PET-OMat-S (machine-learned potential) predicts that a neutral Ta vacancy (next to 7 Ta and 7 W) in Ta7W5 [Cmmm] (24-atom cell, W-rich) has a formation enthalpy of 3.9 eV.
optB86b-vdW gives GaInSc4Y2C2 [No. 139] a calculated energy gap of 0.0 eV.
hybrid DFT (HSE06) gives GeAs2Te4 [No. 166] a m_e* of 0.06 m_e.
hybrid DFT (HSE06) predicts that a neutral missing oxygen atom (Va_O) (site 4 of 6) in bismuth vanadium oxide (Bi4V2O11) [No. 2] (34-atom host supercell) has a calculated largest eigenvalue gap in the neighborhood of the Fermi level of 2.883 eV and a calculated ε(lowest unoccupied) − ε(highest occupied) of 2.883 eV.